HISS predicts that self-trapped holes (peroxide, charge state +2) in amorphous Ga-Zn-O (Ga:Zn = 1:5) (remark: a learned potential made the glass; not checked against measurements, and a related check on crystals missed) has a standard deviation of the (+2/0) charge transition level across sites at the top of the valence band of 0.13 eV and a standard deviation of the (+2/0) charge transition level above the VBM, across sites at the top of the valence band of 0.13 eV.